{"compound": "Ca4NiCo3Si8O24", "space_group": "P1", "method": "r2SCAN+U", "atomic volume [Å³/atom]": 11}
{"compound": "trigonal Ti30WMo6N39", "space_group": "P-31m", "method": "DFT-r2SCAN", "atomic volume [Å³/atom]": 10}
{"compound": "rhombohedral Ta8Pt2C7", "space_group": "R-3m", "method": "DFT-r2SCAN", "atomic volume [Å³/atom]": 12}
{"compound": "Hf3NiSb7", "space_group": "Pnma", "method": "DFT-r2SCAN", "atomic volume [Å³/atom]": 23}
{"compound": "GaC2H6TeI", "space_group": "P1", "method": "r2SCAN+rVV10", "atomic volume [Å³/atom]": 16}
{"compound": "monoclinic MgV2O6·2H2O", "space_group": "C2/m", "method": "r2SCAN+rVV10", "atomic volume [Å³/atom]": 10}
{"compound": "trigonal NbW2S5Cl", "space_group": "P-3m1", "method": "HSE06+D3", "atomic volume [Å³/atom]": 17}
{"compound": "orthorhombic Mo3ReSi8", "space_group": "Pmn21", "method": "DFT-r2SCAN", "atomic volume [Å³/atom]": 14}
{"compound": "SrLa2O2", "space_group": "I4/mmm", "method": "r2SCAN+rVV10", "atomic volume [Å³/atom]": 32}
{"compound": "KTlLa2Se4", "space_group": "P2/m", "method": "r2SCAN+rVV10", "atomic volume [Å³/atom]": 32}
{"compound": "rhombohedral Sr2PI", "space_group": "R-3m", "method": "DFT-r2SCAN", "atomic volume [Å³/atom]": 35}
{"compound": "La12Cu11AuO36", "space_group": "P-1", "method": "DFT-r2SCAN", "atomic volume [Å³/atom]": 12}
{"compound": "cubic KWO3", "space_group": "Pn-3", "method": "r2SCAN+rVV10", "atomic volume [Å³/atom]": 14}
{"compound": "rhombohedral LiCa3AlAs2S2", "space_group": "R3m", "method": "r2SCAN+rVV10", "atomic volume [Å³/atom]": 22}
{"compound": "monoclinic Cs2PtTe2S", "space_group": "C2/m", "method": "r2SCAN+rVV10", "atomic volume [Å³/atom]": 38}
{"compound": "HfTaSi", "space_group": "Pnma", "method": "DFT-r2SCAN", "atomic volume [Å³/atom]": 18}